DFT results

With r2SCAN, we obtain for YAg<sub>2</sub>SbSe<sub>4</sub> in P2/m, #10 a band-gap shift per unit pressure of -49.4 meV/GPa, a theoretical volume deformation potential of the band gap a<sub>V</sub> of 3.01 eV, a theoretical change in the smallest direct energy gap per unit volumetric strain of 0.22 eV and a bulk modulus of elasticity of 60.9 GPa.
With r²SCAN+rVV10 shifted to the HSE06 gap, we obtain for Cs2NaLiTe2 in P-4m2 a static refractive index n(0) of 2.09, an electronic contribution to the dielectric constant of 4.35, a n(589 nm) of 2.22, a birefringence in the long-wavelength limit of 0.003, a Δn at 589 nm of 0.009 and a reciprocal dispersive power of 11.
Calculations on Lu<sub>2</sub>Rh<sub>2</sub>O<sub>7</sub> pyrochlore with r2SCAN yield a ⟨V<sub>Bader</sub>⟩(Lu) of 11.6 Å³, a ⟨V<sub>Bader</sub>⟩(Rh) of 11.1 Å³ and a ⟨V<sub>Bader</sub>⟩(O) of 11.5 Å³.
With r2SCAN, we obtain for ordered Au<sub>3</sub>In<sub>0.5</sub>Al<sub>0.5</sub> in C2/m, #12 a mean Bader charge on gold atoms of -0.48 e, a mean Bader charge on indium atoms of 0.92 e and a mean Bader charge on aluminum atoms of 1.96 e.
Calculations on La<sub>2</sub>ZrPt<sub>4</sub>Ge<sub>3</sub> in P-4m2, #115 with r2SCAN yield an interband contribution to ε<sub>2</sub> at 3 eV of 12 and an interband contribution to ε<sub>2</sub> at 5 eV of 9.2.
Calculations on HoRuGe in Pnma, #62 with r2SCAN yield a number of electrons in occupied 4p states per Ge atom of 2.8 and a Ge 4p-band center vs. E<sub>F</sub> (occupied states) of -3.18 eV.
With r2SCAN, we obtain for V<sub>3</sub>Ir<sub>2</sub>Pt in P4/mmm, #123 an interband contribution to ε<sub>2</sub> at 3 eV of 26 and an interband contribution to ε<sub>2</sub> at 5 eV of 10.
Calculations on Pt<sub>2</sub>AsTe in P-6m2, #187 with r2SCAN yield a density of 12.4 g/cm³.